r2SCAN meta-GGA gives Cu2MgGaS4 [I-42m] an average partial charge on copper by Bader partitioning of 0.62 e, an average partial charge on magnesium by Bader partitioning of 1.67 e, an average partial charge on gallium by Bader partitioning of 1.30 e and an average partial charge on sulfur by Bader partitioning of -1.05 e.

r2SCAN meta-GGA gives Sc2Co5P3 [Cmc21] an average partial charge on scandium by Bader partitioning of 1.55 e, an average partial charge on cobalt by Bader partitioning of -0.06 e and an average partial charge on phosphorus by Bader partitioning of -0.93 e.

r2SCAN+rVV10 gives FrP7 [Pbcm] an average partial charge on francium by Bader partitioning of 0.82 e and an average partial charge on phosphorus by Bader partitioning of -0.12 e.

r2SCAN meta-GGA predicts that the Th-Ga compound ThGa2 [I41/amd, tetragonal] has an average partial charge on thorium by Bader partitioning of 1.58 e and an average partial charge on gallium by Bader partitioning of -0.79 e.